Calculated properties

compound; symmetry; system; theory; density of states within about 0.4 eV of the Fermi energy [states/eV per atom]
orthorhombic La₂NiZn₃; Pmm2, no. 25; Ga_Zn defect (next to 1 Ni and 2 Zn), 1 out of 12; HSEsol; 0.609